Calculated properties

Within DFT (r2SCAN), Sc at a (10-12)[1-210] STGB in hcp Ru (1.46 at/nm² of solute) (remark: this method missed its lab check) is found to have a segregation energy at the most stable site, relative to the most stable site in bulk Ru (negative = bound) of -0.85 eV.